Computed values

| Crystal | Case | Theory | Remark | ΔE_m relative to r2SCAN for migration 10 Å from the lowest site [eV] |
|---|---|---|---|---|
| added silver atom in amorphous SiOₓ at x = 1.5 | net charge +1, mean of the cells | RPA on r2SCAN's orbitals | not checked against measurements; the glass is a bond-switching model; from 1 of 2 cells | -0.06 |